Simulation summary

| formula | system | method | remark | result |
|---|---|---|---|---|
| hydrogenated amorphous silicon carbonitride (SiCN:H) with 39% H (modelled as Si36N22C28H54) | reaction Si-CH3 + CH3OH → Si-OCH3 + CH4 of one molecule with one Si-CH3 bond, at one 1.86 Å bond picked as typical, with the attacked Si bonded to 3 N and 1 C, and the leaving C to 3 H and 1 Si at angles of 109°, 112° and 113° to the bond | rev-vdW-DF2 on r2SCAN+rVV10 geometries | the same calculation in r2SCAN+rVV10 missed its lab check on reaction energies; the glass is a bond-switching model | overall reaction energy from the separated molecule and glass to the reacted glass and gaseous by-product (negative if exothermic) -1.28 eV |
| surface reaction CH$_3$C(C)CHC(CH$_3$)CHO_ads → CH$_3$C(C)CHC(CH$_3$)CO_ads + H_ads on single-crystal Ru(0001) | - | RPBE//rev-vdW-DF2 | not checked against measurements | energy of reaction with all species adsorbed separately -0.70 eV |
| O-covered Ir(111) (0.25 ML, fcc sites, 2×2) | F atom (in a molecule with no bond to the surface; bonded to Cl; F-Cl 1.66 Å) of intact adsorbed ClF3, surface coverage 0.98 nm⁻² | RPBE ΔSCF on r2SCAN+rVV10 geometries | its lab check passed, but had no case like this; partly dissociated, with a bond stretched by over 18%; at best metastable, as a reacted form is lower; a charge-transfer final state, so the main line may lie higher | Fermi-referenced F 1s XPS binding energy calibrated to a single measured peak 683.84 eV |
| polar orthorhombic (Pca21) Hf$_{0.5}$Zr$_{0.5}$O$_2$ with La on 12.5% of the cation sites and W on 6.25% of the cation sites | σ = 0, Hf$_{13}$Zr$_{13}$La$_4$W$_2$O$_{64}$ SQS (one configuration), monodomain, direction 1 = longest axis, direction 3 = +P defined from the fluorite structure | PBEsol | not checked against measurements | elastic constant C$_{44}$ 68 GPa; elastic constant C$_{55}$ 57 GPa; elastic constant C$_{66}$ 88 GPa |
| clean Pt(111) | reaction Mo(PhEt)2 → Mo(PhEt)* + PhEt* (Mo(PhEt)2 = bis(ethylbenzene)molybdenum), 1.07 nm² periodic slab, gas held at 10 Pa | transition-state theory on rev-vdW-DF2//r2SCAN+rVV10 | this method missed its lab check on sticking probabilities; a structure isn't fully relaxed; from a constrained structure, not a true saddle; its electronic state is in doubt; with estimated vibrations | log10 of the reaction probability per surface collision at 250 °C 0.0 |
| incoming O atom adsorbed on Rh(111) with 5.7 CO per nm² already on the surface | simulation cell of 1.57 nm² in the surface plane | RPBE//rev-vdW-DF2 | the same calculation in rev-vdW-DF2 missed its lab check on clean surfaces; the clean surface's cell may differ in width | shift in adsorption energy vs. the clean surface (positive if weaker) 0.26 eV |
| unsupported 6-cation-layer slab model of the brookite TiO$_2$ (100) surface | indexing cell 9.2 Å × 5.4 Å × 5.1 Å, H$_2$O uptake of 4 per 28 Å² per side | HSE06 on r2SCAN+rVV10 geometries | this method missed its lab check; some molecules are loosely bound and turn easily; sensitive to the arrangement of H; the k-mesh can miss a band edge | ionization energy from the bulk VBM averaged over both surfaces 7.38 eV |
| benzotriazole adsorbed on amorphous Al2O3 with 7.2 OH per nm² | molecular adsorption, coverage 0.90 nm⁻² | ωB97M-V//r2SCAN+rVV10 | not checked against measurements; one small patch, and a learned potential made the glass; the surface is metastable, as it has a lower form | E$_{slab}$+ads − E$_{slab}$ − E$_{ads}$,free -1.53 eV |